Calculated properties

With r2SCAN on HSE06 geometries, we obtain for a niobium dopant on a hafnium site neighboring the oxygen self-interstitial (Nb(Hf)–Oᵢ) in monoclinic hafnia (space group P2₁/c) (charge 0, spin 1/2, about C1 symmetry, nucleus: O with 3 Hf at 2.05 to 2.10 Å, 4.4 Å from the atom with the most spin) (remark: this charge is never the stable one; in a test radical the isotropic part was over 25% off the all-electron value) a ¹⁷O A_iso of -6.55 MHz and an electron–nuclear dipolar coupling constant T for ¹⁷O (A∥ = A_iso + 2T) of -3.68 MHz. Calculations on Fe on Ga's site next to Zn on Ga's site in β-Ga2O3 (space group C2/m) (charge 0, spin 2, on the Ga site with 4 O at a mean 1.84 Å and the Ga site with 6 O at a mean 2.00 Å, about C1 symmetry, nucleus: O with 3 Ga at 1.86 to 2.06 Å and 1 Fe at 2.13 Å, 2.13 Å from the atom with the most spin) with r2SCAN on HSE06 geometries (remark: in a test radical the isotropic part was over 25% off the all-electron value) yield a ¹⁷O A_iso of -12.3 MHz and an electron–nuclear dipolar coupling constant T for ¹⁷O (A∥ = A_iso + 2T) of -3.22 MHz. With PBEsol on HSE06 geometries, we obtain for the potassium interstitial (Kᵢ) in quartz (silica) (space group P3₂21) (charge 0, spin 1/2, about C1 symmetry, nucleus: O with 2 Si at 1.60 to 1.61 Å, 3.59 Å from the atom with the most spin, mean of 2 alike) (remark: this charge is never the stable one) a ¹⁷O A_iso of -17.9 MHz, an electron–nuclear dipolar coupling constant T for ¹⁷O (A∥ = A_iso + 2T) of -1.04 MHz, an eQV_zz/h at the ¹⁷O nucleus of -5.24 MHz and a Voronoi spin population of the atom of 0.032 electrons. Calculations on Ga on Al's site next to a vacancy of O in α-Al2O3 (space group R-3c) (charge -1, spin 1/2, about C1 symmetry, nucleus: O with 4 Al at 1.83 to 2.00 Å, 2.9 Å from the atom with the most spin) with r2SCAN on HSE06 geometries (remark: in a test radical the isotropic part was over 25% off the all-electron value) yield a ¹⁷O A_iso of -39.6 MHz and an electron–nuclear dipolar coupling constant T for ¹⁷O (A∥ = A_iso + 2T) of -4.11 MHz. Calculations on a bismuth dopant on an yttrium site (Bi(Y)) in cubic yttria (charge -3, spin 1/2, on the Y site with 6 O at a mean 2.28 Å, about C1 symmetry, nucleus: O with 3 Y at 2.13 to 2.25 Å, 2.85 Å from the atom with the most spin) with r2SCAN on HSE06 geometries (remark: this charge is never the stable one; in a test radical the isotropic part was over 25% off the all-electron value) yield a ¹⁷O A_iso of -52.6 MHz and an electron–nuclear dipolar coupling constant T for ¹⁷O (A∥ = A_iso + 2T) of -10.6 MHz. Calculations on a palladium dopant on a tin site (Pd(Sn)) in rutile tin dioxide (space group P4₂/mnm) (charge -1, spin 1/2, about C2h symmetry, nucleus: O with 1 Pd at 2.03 Å and 2 Sn at 2.05 Å, 2.03 Å from the atom with the most spin, mean of 2 alike) with HSE06 hybrid DFT yield a ¹⁷O A_iso of -22.0 MHz, an electron–nuclear dipolar coupling constant T for ¹⁷O (A∥ = A_iso + 2T) of -2.37 MHz, an eQV_zz/h at the ¹⁷O nucleus of 8.15 MHz, a quadrupolar asymmetry parameter ηQ of 0.32, a Voronoi spin population of the atom of 0.011 electrons and a PAW-sphere s spin population of the atom of 0.002 electrons. Calculations on a lanthanum dopant on a hafnium site neighboring a scandium dopant on a hafnium site (La(Hf)–Sc(Hf)) in HZO (space group Pc) (polar orthorhombic phase, Hf and Zr in alternate (001) planes, charge -1, spin 1/2, about C1 symmetry, nucleus: O with 1 O at 2.08 Å, 1 Zr at 2.09 Å, 1 Sc at 2.10 Å and 1 La at 2.31 Å, with the most spin) with PBEsol on HSE06 geometries (remark: this charge is never the stable one) yield a ¹⁷O A_iso of -42.7 MHz, an electron–nuclear dipolar coupling constant T for ¹⁷O (A∥ = A_iso + 2T) of -71.1 MHz, an eQV_zz/h at the ¹⁷O nucleus of -7.07 MHz and a Voronoi spin population of the atom of 0.450 electrons. With HSE06 hybrid DFT, we obtain for an arsenic dopant on a germanium site neighboring a nitrogen dopant on an oxygen site (As(Ge)–N(O)) in rutile germania (charge +1, spin 1/2, about Cs symmetry, nucleus: O with 1 As at 1.86 Å and 2 Ge at 1.93 Å, 2.63 Å from the atom with the most spin, mean of 2 alike) a ¹⁷O A_iso of -6.77 MHz, an electron–nuclear dipolar coupling constant T for ¹⁷O (A∥ = A_iso + 2T) of -4.58 MHz, an eQV_zz/h at the ¹⁷O nucleus of 8.52 MHz, a quadrupolar asymmetry parameter ηQ of 0.53, a Voronoi spin population of the atom of 0.023 electrons and a PAW-sphere s spin population of the atom of 0.001 electrons. Calculations on an osmium dopant on a titanium site (Os(Ti)) in rutile titanium dioxide (space group P4₂/mnm) (charge 0, spin 1, about D2h symmetry, nucleus: O with 3 Ti at 1.95 to 1.97 Å, 4.08 Å from the atom with the most spin, mean of 8 alike) with PBEsol on HSE06 geometries yield a ¹⁷O A_iso of -0.19 MHz, an electron–nuclear dipolar coupling constant T for ¹⁷O (A∥ = A_iso + 2T) of -0.36 MHz, an eQV_zz/h at the ¹⁷O nucleus of 1.01 MHz and a Voronoi spin population of the atom of 0.004 electrons. With HSE06 hybrid DFT, we obtain for a titanium dopant on a hafnium site (Ti(Hf)) in hafnium silicate (space group I4₁/amd) (charge -2, spin 1, about Cs symmetry, nucleus: O with 1 Si at 1.59 Å, 1 Hf at 2.00 Å and 1 Ti at 2.71 Å, 2.71 Å from the atom with the most spin) a ¹⁷O A_iso of -15.3 MHz, an electron–nuclear dipolar coupling constant T for ¹⁷O (A∥ = A_iso + 2T) of -1.51 MHz, an eQV_zz/h at the ¹⁷O nucleus of -3.72 MHz, a quadrupolar asymmetry parameter ηQ of 0.29, a Voronoi spin population of the atom of 0.030 electrons and a PAW-sphere s spin population of the atom of 0.003 electrons. Calculations on a technetium dopant on an indium site (Tc(In)) in bixbyite indium(III) oxide (charge +1, spin 3/2, on the In site with 6 O at a mean 2.18 Å, about S6 symmetry, nucleus: O with 4 In at 2.12 to 2.24 Å, 4.01 Å from the atom with the most spin, mean of 6 alike) with HSE06 hybrid DFT yield a ¹⁷O A_iso of -0.40 MHz, an electron–nuclear dipolar coupling constant T for ¹⁷O (A∥ = A_iso + 2T) of -0.17 MHz, an eQV_zz/h at the ¹⁷O nucleus of 1.63 MHz, a quadrupolar asymmetry parameter ηQ of 0.50 and a Voronoi spin population of the atom of 0.001 electrons. Calculations on an iron dopant on a zirconium site (Fe(Zr)) in monoclinic zirconium dioxide (charge -2, spin 2, about C1 symmetry, nucleus: O with 2 Zr at 1.96 to 2.07 Å and 1 Fe at 2.09 Å, 2.09 Å from the atom with the most spin) with r2SCAN on HSE06 geometries (remark: in a test radical the isotropic part was over 25% off the all-electron value) yield a ¹⁷O A_iso of -11.9 MHz and an electron–nuclear dipolar coupling constant T for ¹⁷O (A∥ = A_iso + 2T) of -1.89 MHz.